First-principles data

Within r²SCAN, TaCoSi in F-43m, cubic is found to have an electronic permittivity by r2SCAN of 17.98.
Within r²SCAN, TiNb3O6 in R-3, rhombohedral (temperature: 300, grain: 50) is found to have a lattice thermal conductivity in its best direction at 300 K by the Boltzmann equation in r2SCAN of 13.04 W/(m K), a mean lattice thermal conductivity with one isotope of each element at 300 K by the Boltzmann equation in r2SCAN of 11.72 W/(m K), a share of the heat-carrying phonons' scattering that is by four-phonon collisions at 300 K by the Boltzmann equation in r2SCAN of 2.7 %, a free path beyond which half of the heat is carried at 300 K by the Boltzmann equation in r2SCAN of 106.1 nm, a lattice thermal conductivity along a at 300 K by the Boltzmann equation in r2SCAN of 11.04 W/(m K) and a lattice thermal conductivity along b at 300 K by the Boltzmann equation in r2SCAN of 11.04 W/(m K).
Within r²SCAN, Ba4Ru3O15 in Cmc2_1, orthorhombic (remark: the magnetic order is undecided) is found to have a magnetic moment of 0.00 μB per atom.
Within r²SCAN, a (201)-oriented surface of Ni4H3 in Cmmm, orthorhombic is found to have a surface energy of 1.66 J/m².